Crystal & Functional & Remark & Result \\
\hline
β-Al1.5In0.5O3/β-Al0.5In0.5GaO3 interface, (−201) orientation, at the in-plane lattice constant of β-Al0.75In0.25GaO3 & a dielectric-dependent hybrid with spin–orbit coupling & - & electron barrier from the first layer into the second -0.877 eV; calculated first layer's gap 6.11 eV; calculated second layer's gap 4.78 eV \\
rhombohedral LiCoO2(10-14) grown on monoclinic InGa3N4(010) [wurtzite (11-20)] & r²SCAN+rVV10 with HSE06 band edges & - & valence offset (film less substrate) -0.492 eV; conduction offset (film less substrate) 1.57 eV \\
I4/m Hf5Te4(100) on Im-3m K(110), fit 2 & r²SCAN+rVV10 & - & work of separation 0.565 J/m²; shortest distance across 3.30 Å; contact potential 0.982 eV \\
tetragonal MgF2(101) grown on anti-PbCl2-type Cs2S(101) & r²SCAN+rVV10 with HSE06 band edges & - & valence offset (film less substrate) -5.90 eV; conduction offset (film less substrate) 0.513 eV \\
orthorhombic RuSb2(010) with a ZrSi2-type HfGe2(021) overlayer & r²SCAN+rVV10 & this method failed a lab check: work of separation & work of separation 1.53 J/m² \\
Pm-3m SmRh(110) on P21 Te2O5(001) & r²SCAN+rVV10 with HSE06 band edges & this method failed a lab check: a barrier's change between two metals on one substrate; 4f levels left out & electron barrier 1.04 eV; hole barrier 2.29 eV \\
tetragonal CuGaSe2(110) with a palmierite-type Ba3V2O8(01-12) overlayer & r²SCAN+rVV10 & - & work of separation 0.764 J/m²; shortest distance across 1.91 Å; interface dipole -2.22 eV \\
rhombohedral Sb2Te3(0001) with a β-Zr2N2S(0001) overlayer & r²SCAN+rVV10 & - & work of separation 0.360 J/m²; shortest distance across 3.10 Å; interface dipole 0.214 eV \\
cubic HoTl(100) with a fcc Pt(100) overlayer & r²SCAN+rVV10 & - & work of separation 5.44 J/m²; shortest distance across 2.55 Å; contact potential 2.33 eV \\
P63/mmc K3P(10-10) on Pmc21 ScAlN2(100) [wurtzite (11-20)] & r²SCAN+rVV10 & - & work of separation 0.842 J/m²; shortest distance across 2.28 Å; interface dipole -2.31 eV \\
GaAs/AlAs0.75P0.25 interface, (110) orientation, at the in-plane lattice constant of GaAs & HSE06 with spin–orbit coupling & - & electron barrier from the first layer into the second 0.00933 eV; hole barrier from the first layer into the second 0.668 eV; calculated first layer's gap 1.30 eV; calculated second layer's gap 1.98 eV \\
tetragonal Li2CN2(100) with a cubic GeTe(111) overlayer & r²SCAN+rVV10 & - & work of separation 0.274 J/m²; shortest distance across 2.34 Å; interface dipole 0.743 eV \\
Fm-3m K2PdCl6(111) on Pnnm InS(101) & r²SCAN+rVV10 & - & work of separation 0.375 J/m²; shortest distance across 2.70 Å; interface dipole 0.302 eV \\
hexagonal MoSe2(0001) with a rock-salt KI(110) overlayer & r²SCAN+rVV10 & - & work of separation 0.232 J/m²; shortest distance across 3.59 Å; interface dipole -0.218 eV \\
P213 CoSi(111) on P-3m1 Ge2As2Te5(0001) & r²SCAN+rVV10 & - & shortest distance across 2.40 Å; interface dipole 0.580 eV \\
orthorhombic LaYO3(100) with a hexagonal Mg(0001) overlayer & r²SCAN+rVV10 & - & shortest distance across 2.01 Å; interface dipole 1.81 eV \\
monoclinic Cu2SiS3(010) with a hexagonal WC(10-10) overlayer & r²SCAN+rVV10 & this method failed a lab check: work of separation & work of separation 1.63 J/m² \\
Ru2Si/Ge(111) & DFT-r2SCAN & - & interface energy 0.637 J/m² \\
Mo(110) on LaOBr(001) (matlockite structure) & r²SCAN+rVV10 with HSE06 band edges & - & electron barrier 1.21 eV \\
hexagonal BN(0001) with an antifluorite Na2Te(111) overlayer & r²SCAN+rVV10 & - & work of separation 0.257 J/m²; shortest distance across 2.90 Å; interface dipole 0.212 eV \\
K on GaP(001) & r²SCAN with HSE06 band edges & this method failed a lab check: a barrier's change between two contacts on one III–V crystal; this method failed a lab check: a barrier's change between two nitrides or other such compounds on Si or Ge & electron barrier 0.729 eV; hole barrier 1.51 eV \\
hexagonal NbSi2(0001) with a trigonal PtSe2(0001) overlayer & r²SCAN+rVV10 & - & work of separation 1.10 J/m²; shortest distance across 2.48 Å; contact potential 0.870 eV \\
tetragonal AgYTe2(001) with a cubic BeSe(100) overlayer & r²SCAN+rVV10 & - & work of separation 0.938 J/m²; shortest distance across 2.54 Å; interface dipole 1.05 eV \\
trigonal SrSb2O6(11-20) grown on InSe(0001) [P-6m2] & r²SCAN+rVV10 with HSE06 band edges & - & valence offset (film less substrate) -2.89 eV; conduction offset (film less substrate) 0.864 eV \\
Si0.71875Ge0.28125/Si on Si(110) & HSE06 with spin–orbit coupling & - & electron barrier from the first layer into the second -0.0611 eV; hole barrier from the first layer into the second 0.308 eV; calculated first layer's gap 0.876 eV; calculated second layer's gap 1.12 eV \\
cubic HoTl(100) with a tetragonal Zr9S2(001) overlayer & r²SCAN+rVV10 & - & work of separation 2.86 J/m²; shortest distance across 2.95 Å; contact potential 0.235 eV \\
VRuTe4 homobilayer & r²SCAN+rVV10 & this method failed a lab check: work of separation & work of separation 0.377 J/m² \\
fcc Cu(100) with a cubic ZrIr3(100) overlayer & r²SCAN+rVV10 & - & work of separation 4.02 J/m²; shortest distance across 2.42 Å; contact potential 0.538 eV \\
In0.3125Ga0.6875Sb/In0.1875Al0.8125Sb interface, (001) orientation, at the in-plane lattice constant of In0.25Al0.75Sb & HSE06 with spin–orbit coupling & - & electron barrier from the first layer into the second 0.808 eV; hole barrier from the first layer into the second 0.380 eV; calculated first layer's gap 0.255 eV; calculated second layer's gap 1.44 eV \\
Al0.4375Ga0.5625N/In0.125Al0.875N on In0.125Al0.875N(0001) & HSE06 with spin–orbit coupling & - & electron barrier from the first layer into the second 0.108 eV; calculated first layer's gap 4.14 eV; calculated second layer's gap 4.40 eV \\
CaFe2O4-type SrIn2O4(100) with a fcc Ag(100) overlayer & r²SCAN+rVV10 & this method failed a lab check: work of separation & work of separation 1.58 J/m² \\
tetragonal Ba2OTe(001) with a hexagonal Nb3Se4(10-10) overlayer & r²SCAN+rVV10 & this method failed a lab check: work of separation & work of separation 0.881 J/m² \\